Calculated properties

AsS in Cmc21; r2SCAN+rVV10 (remark: doubtful: it includes the strain energy of another functional's geometry); ΔEf 0.09 eV per atom [expt.: AsS (realgar, P21/c): formation enthalpy -30.9 kJ/mol (298.15 K)]